{"formula": "gaseous AlMe3(NH3)⁺", "case": "doublet, cation of: amminetrimethylaluminium", "xc": "ωB97X-D3(BJ)", "zero-point energy [eV]": 3.921}
{"formula": "loss of H⁻ from YH2(OH) on gas-phase electron attachment to leave neutral YH(OH)", "xc": "r²SCAN-D4//ωB97X-D3(BJ)", "remark": "not checked against measurements", "thermochemical threshold energy at 0 K [eV]": 2.20}
{"formula": "amorphous In-Ga-Zn oxide (In:Ga:Zn = 3:1:2)", "case": "O atom (bonded to 1 In, 1 Ga and 1 Zn; 3.29 Å from the defect) at an O vacancy holding two H (charge +2; as one H on metal and a hydroxyl; the missing O was bonded to 4 In; nearest metals In at 2.0 Å, In at 2.2 Å, In at 2.3 Å, In at 2.5 Å and Ga at 3.5 Å)", "xc": "r2SCAN", "remark": "such values missed their lab check; a learned potential made the glass; includes a lasting rearrangement of the glass", "quadrupole coupling C_Q of ¹⁷O [MHz]": 5.00, "field-gradient asymmetry η": 0.48}
{"formula": "H-doped 180° (010) domain wall (H on the O site) in the polar orthorhombic Pca2_1 phase of HfO2", "case": "sign-flipped tetragonal distortion, zero polar-layer shift, Pbca-like at the wall, q = +1, defect at x = 0.25, y = 0.75, z = 0.25 of the nonpolar parent cell, 3-fold O site, areal density 1/(53 Å²) on the wall, wall migration with oxygen passing through the plane of cations", "xc": "PBEsol on r²SCAN+rVV10 geometries", "remark": "not checked against measurements", "barrier for the same area of wall without the defect [eV]": 0.806}